Calculated properties

According to DFT-r2SCAN, substitutional P on the As site (P_As) in La4GeAs2 [I-42d] (1 out of 8) has a length of lattice vector a of 9.276 Å, a lattice parameter c of 9.246 Å, a ⟨d_NN⟩ (dopant site, 8-fold coordination) of 3.180 Å and a ΔV/V (per-atom volumes) of -0.475 %.
At the DFT-r2SCAN level, a (100) film of Fr4OCl2 (about 14 Å thick (on the ordered crystal's own axes), with Rb for the outermost Fr) shows an electron affinity χ of 1.37 eV.
According to HSE12s, a neutral Pt monovacancy (V_Pt) (site 1 of 4) in Sr3Pt8Zn [Cm] (supercell size: 36 atoms) has a D(E) averaged from about 0.4 eV below to about 0.4 eV above E_F of 0.375 states/eV per atom.
According to PBEsol+DMFT, RhCoP [P4/nmm] has a largest paramagnetic-state d-shell local moment at long times of 0.184 μ_B, a largest instantaneous d-shell magnetic moment of 1.378 μ_B and a mass enhancement m*/m of 1.306.
At the AM05 level, Hf substituting for W in WAs2 [C2/m] (1 in 12) (remark: doubtful: it includes the strain energy of another functional's geometry) shows a substitution energy of -1.80 eV.
According to DFT-r2SCAN, the (100) surface of RbZnInAs2 [C2/m] (20.2 Å film) has a surface energy σ of 0.42 J m-2.
According to DFT-PBEsol, Cu4C4N4Se3S [R3m] has a cell volume per atom of 18.5 Å3/atom.
According to DFT-r2SCAN, Ni2AgTe3 [P-3m1] has a length of lattice vector a of 7.631 Å and a lattice parameter c of 5.265 Å.
According to DFT-PBEsol, CrFeSi [F-43m] has a G_VRH of 99.68 GPa, a VRH-averaged elastic modulus E of 260.6 GPa, a stiffness matrix element C11 of 358.1 GPa, a stiffness matrix element C12 of 158.7 GPa, a stiffness matrix element C44 of 99.67 GPa and a Poisson's ratio (Voigt–Reuss–Hill average) of 0.307.
At the HSE12s level, a (100)-oriented Ag7Cu2 surface [C2/m] (13.0 Å thick film) (remark: doubtful: it includes the strain energy of another functional's geometry) shows a surface energy σ of 1.03 J m-2.
At the DFT-r2SCAN level, Sc7Co2S2 [Imm2] shows a D(E) averaged from about 0.4 eV below to about 0.4 eV above E_F of 0.733 states/eV per atom.
At the r2SCAN+SOC level, substitutional Mg on the Sc site (Mg_Sc) in ScRhAu2 [P4/mmm] (1 out of 8) (remark: doubtful: it includes the strain energy of another functional's geometry) shows a substitution energy of 1.18 eV.
At the r2SCAN+D3(BJ)-ATM level, a (010)-oriented CaNb2O6 surface [C2/m] (7.6 Å thick film) shows an electron affinity χ of 2.77 eV.
According to r2SCAN+rVV10, a (100)-oriented Mn2Zn5 surface [C2/c] (11.7 Å thick film) (remark: not the ground state) has a magnetization M of 1.05 μ_B/atom.
According to DFT-r2SCAN, a (110)-oriented PtNiSb4 surface [P2/m] (12.6 Å thick film) has a theoretical bandgap of 0.00 eV.
According to SevenNet-0 (machine-learned potential), a neutral Pb antisite on the Pd site (Pb_Pd) in Cs2PbPdCl6 [Fm-3m] (40-atom supercell, referenced to the pure elements) has a formation energy E_f of -2.23 eV.
At the DFT-r2SCAN level, Hf3ZrRe8 [P3m1] shows a cell volume per atom of 17.1 Å3/atom.
According to r2SCAN+SOC, substitutional Fe on the Ni site (Fe_Ni) in Ti2MnIr2NiAl2 [P-4m2] (1 out of 4) has a D(E) averaged from about 0.4 eV below to about 0.4 eV above E_F of 0.406 states/eV per atom.
At the DFT-HSE06 level, a (110)-oriented Ni2AgSi surface [P4/mmm] (7.7 Å thick film) shows an E_vac − E_F of 4.49 eV.
At the DFT-r2SCAN level, the (001) surface of Hf2Ta3 [C2/m] (5.8 Å film) shows a D(E) averaged from about 0.2 eV below to about 0.2 eV above E_F of 1.194 states/eV per atom.
At the HSEsol level, a (101)-oriented Zr4CuGa surface [P4/mcc] (6.1 Å thick film) (remark: doubtful: it includes the strain energy of another functional's geometry) shows a surface energy σ of 1.88 J m-2.
At the DFT-r2SCAN level, SrPtSbAs [Amm2] shows a mean bond length at the Sb site for 3-fold coordination of 2.683 Å.
At the DFT-r2SCAN level, Ga7PAs2Sb4 [Imm2] shows a length of lattice vector a of 4.182 Å, a b-axis lattice constant of 4.182 Å and a lattice parameter c of 41.17 Å.
At the DFT-HSE06 level, a neutral C antisite on the Ni site (C_Ni) in Ni3C [P6322] (supercell size: 24 atoms) shows a D(E) averaged from about 0.4 eV below to about 0.4 eV above E_F of 0.359 states/eV per atom.
At the AM05 level, a (110)-oriented WRhPt3Ni surface [Cmcm] (8.1 Å thick film) (remark: doubtful: it includes the strain energy of another functional's geometry) shows a surface energy σ of 2.72 J m-2.
At the DFT-r2SCAN level, Co3IrSb4P4 [P1] shows an enthalpy of mixing ΔH_mix from the P21/c end members IrSbP and CoSbP of 15.42 meV/atom.
At the DFT-HSE06 level, SrAgCrTe3 [P21/m] shows a largest local magnetic moment (spin contribution) of 3.508 μ_B.
According to DFT-r2SCAN, a (110)-oriented HfTi3C2N2 surface [P4mm] (10.9 Å thick film) has a theoretical bandgap of 0.00 eV.
According to DFT-r2SCAN, CuAgIn2Te4 [Pm] has a cell volume per atom of 32.3 Å3/atom.
At the r2SCAN+D4+SOC level, a neutral Ga monovacancy (V_Ga) in AgGa2Al5 [C2/m] (32-atom supercell, referenced to the pure elements) (remark: doubtful: it includes the strain energy of another functional's geometry) shows a formation energy E_f of 0.62 eV.
At the PET-OMAD-S+D3(BJ) (machine-learned potential) level, the (100) surface of Cs2PtH4 [P42/mnm] (12.2 Å film) shows a surface energy σ of 0.33 J m-2.
At the DFT-r2SCAN level, In2GaPAs2 [P1] shows a theoretical widest gap in the density of states around E_F of 0.569 eV and a theoretical energy gap between occupied and unoccupied states of 0.569 eV.